Simulation summary

| Crystal | System | Functional | Ga-N distance to the leaving ligand in the reactant [Å] | Total Wiberg-Mayer bond order to the leaving ligand | Relaxed force constant of the bond that breaks [N/m] | Bader charge on the leaving ligand in the reactant [e] | Electronic dissociation energy to unrelaxed fragments [kJ/mol] |
|---|---|---|---|---|---|---|---|
| the gas-phase reaction Ga(NiPr2)3 → Ga(NiPr2)2 + NiPr2 | - | PBE0-D3(BJ) | 1.848 | 0.86 | 313 | -0.58 | 307 |
| the gas-phase reaction GaCl2(NMe2) → GaCl2 + NMe2 | - | PBE0-D3(BJ) | 1.785 | 0.99 | 417 | -0.46 | 309 |
| the gas-phase reaction GaCl3(NCMe) → GaCl3 + MeCN | NCMe: acetonitrile | PBE0-D3(BJ) | 2.064 | 0.42 | 92 | 0.10 | 116 |